Computed values

crystal & space group & case & functional & result \\
\hline
TaMoW$_{8}$ & P$\bar{1}$ & - & PBEsol & density of states within about 0.2 eV of the Fermi energy 0.402 states/eV per atom; Voigt–Reuss–Hill shear modulus 148.5 GPa; aggregate Young's modulus Y (VRH) 383.7 GPa; Hill-averaged Poisson ratio 0.292; polycrystalline longitudinal elastic wave velocity v$_{l}$ 5.249 km/s; transverse elastic wave velocity in the polycrystal 2.844 km/s \\
ordered Mg$_{0.4}$Cd$_{0.6}$S$_{0.8}$Se$_{0.2}$ & R3m & (10$\bar{1}$0)-plane biaxial strain: -1.5% & MACE-MPA-0 (machine-learned potential) & total energy per atom referenced to zero strain 2.542 meV per atom; direction-averaged in-plane stress σ$_{ip}$ (positive for tension) -1.046 GPa \\
InGa$_{5}$Sb$_{6}$ & R3 & (0001)-plane biaxial strain: -2% & LDA & total energy per atom referenced to zero strain 9.481 meV per atom; direction-averaged in-plane stress σ$_{ip}$ (positive for tension) -2.707 GPa \\
ordered SnS$_{0.5}$Se$_{1.5}$ & C2/m & - & PET-MAD-S 1.6+D3(BJ) (machine-learned potential) & minimum optical phonon frequency ω$_{min}$ at the Γ point (imaginary modes negative) 42.04 1/cm \\
Nb$_{4}$RuAlN$_{2}$ & P$\bar{6}$m2 & - & TM & computed band gap 0.00 eV \\
Al$_{2}$TeSe$_{4}$ & I4/m & - & PBEsol & cell volume per atom 25.1 A^3/atom \\
LaPdMnGe$_{2}$ & I$\bar{4}$m2 & (110)-plane biaxial strain: -1% & PBEsol & cell volume per atom 18.5 A^3/atom \\
MnAg2AuS4 & I-42m & +0.5% biaxial strain in the (001) plane & HSE06 & cell volume per atom 22.2 A^3/atom \\